1. F-Si(111) surface with each top Si atom singly terminated, etch step (*Si)3SiF + HCl(g) → (*Si)2SiClF + *SiH (HCl breaking the Si-Si back bond), periodic slab with a lateral area of 1.15 nm²: transition-state theory on HSE06-D3(BJ)//r2SCAN+rVV10 with a CCSD(T) cluster correction (remark: r2SCAN+rVV10 missed its lab check on barriers) log₁₀ of the barrier-crossing rate (s⁻¹ per free site) from the gas phase at 25 °C and 1 Torr -32.1, log₁₀ of the barrier-crossing rate (s⁻¹ per free site) from the gas phase at 250 °C and 1 Torr -17.0, log₁₀ of the barrier-crossing rate (s⁻¹ per free site) from the gas phase at 600 °C and 1 Torr -8.8
2. OH-covered amorphous SiO$_2$ (4.1 nm⁻²), etch step (*O)3Si(OH) + COF2(g) → (*O)3SiF + COF(OH)(g) (COF2 replacing OH), one Si at the site coordinated before the step to O at 1.59, 1.61, 1.64 and 1.65 Å, 1.45 nm² simulation cell: transition-state theory on HSE06-D3(BJ)//r2SCAN+rVV10 (remark: r2SCAN+rVV10 missed its lab check on barriers; one patch of a glass that a learned potential made; one site of one small amorphous model; the surface is metastable, as it has a lower form) log10 r (r in s⁻¹ per free site) from the gas phase at 1 Torr, 25 °C -17.7, log10 r (r in s⁻¹ per free site) from the gas phase at 1 Torr, 250 °C -10.1, log10 r (r in s⁻¹ per free site) from the gas phase at 1 Torr, 600 °C -5.8, log10(k/s⁻¹) from the adsorbed state at 25 °C -12.9, log10(k/s⁻¹) from the adsorbed state at 250 °C -2.6, log10(k/s⁻¹) from the adsorbed state at 600 °C 2.8